When Hf2SiAs3 (P-4m2) is calculated with Eliashberg theory (on r²SCAN's linear response, with PBEsol's spin-orbit correction), the r2SCAN electronic specific heat coefficient γ, including any spin-orbit correction is 5.15 mJ/(mol K²), the anisotropic Eliashberg Tc with the r2SCAN functional (incl. SOC correction, if any) is 0.4 K, the electron-phonon coupling constant is 0.42, the superconducting transition temperature from isotropic Eliashberg theory is 0.3 K, the r2SCAN London penetration depth λ_L in the clean limit, including any SOC correction is 63 nm and the clean-limit coherence length (r2SCAN, with any SOC correction) is 1796 nm.